Computed values

| compound | symmetry | system | method | angle between two O–Ge bonds at the central oxygen atom [°] |
|---|---|---|---|---|
| diamond-cubic Ge | Fd-3m | Sb on Ge's site next to interstitial O, at the measured lattice, charge +1, C1 symmetry, atom: the defect's O, with 2 Ge as neighbours | r2SCAN | 133 |